Crystal & Space group & Functional & Result \\
\hline
Zr$_{2}$IrPt$_{3}$Si$_{4}$ & P-4m2 & r²SCAN & mean Bader basin volume (Zr) 14.1 Å³; mean Bader basin volume (Ir) 19.3 Å³; mean Bader basin volume (Pt) 23.2 Å³; mean Bader basin volume (Si) 10.6 Å³ \\
Fe$_{4}$Rh & R-3m & r²SCAN & mean Bader basin volume (Fe) 11.4 Å³; mean Bader basin volume (Rh) 16.7 Å³ \\